Calculated properties

| formula | symmetry | system | method | remark | result |
|---|---|---|---|---|---|
| NaAgF2 | C2/m | - | GGA-PBEsol | - | Debye temperature derived from elastic moduli 182.2 K |
| K2MnH6 | Fm-3m | Bi substituting for Mn, 1 in 4 | GGA-PBEsol | doubtful: the run may have ended in a false, metastable or unconverged electronic or spin state | net μ_spin per cell 8.074 Bohr magnetons |
| HfZrGe2 | Pmc21 | (010) surface, 10.7 Å film | rev-vdW-DF2 | doubtful: it includes the strain energy of another functional's geometry | specific surface energy 2.26 J m⁻² |
| TiMoSi | Pnma | platinum-on-molybdenum substitution, 1-in-8 replacement | HSE06 | - | D(E) averaged from about 0.4 eV below to about 0.4 eV above EF 0.404 states/eV per atom |
| Ba3Ca | P-6m2 | (11-20) face, film thickness 6.3 Å | HSE06 | doubtful: a label or description may not fit the structure that was computed | work function φ 2.40 eV |
| Ca4H6BrCl | C2/m | - | LDA | - | harmonic average of the effective mass of holes over crystal directions 0.201 m₀ |
| L12 PdCu3 | - | tantalum-on-copper substitution, 1-in-24 replacement | r²SCAN | - | unit-cell edge length a 3.692 angstrom; mean dopant–neighbour distance over the 12 closest atoms 2.643 angstrom; relative change in volume per atom 1.618 % |
| SrIn2P2 | C2/m | - | PET-MAD-S 1.6 (machine-learned potential) | - | bulk modulus B0 54 GPa |
| Ga2Al3AsSb4 | Cm | (010) face, film thickness 6.4 Å | HSE06 | - | computed band gap 0.64 eV |
| TiNi2 | P63/mmc | (10-10) surface, 4.1 Å film | r2SCAN+rVV10 | - | specific surface energy 2.59 J m⁻² |
| NaGa11S18 | P1 | - | DD-PBE0 | - | computed largest spacing between adjacent energy levels near the Fermi level 2.995 eV; computed electronic gap between occupied and empty levels 2.995 eV |
| MnFe5Co6 | Immm | neutral B interstitial, 24-atom cell | PBEsol+DMFT | - | long-time d-shell moment in the paramagnet (maximum over sites) 3.023 Bohr magnetons; maximum short-time (τ = 0) d-shell moment 3.309 Bohr magnetons |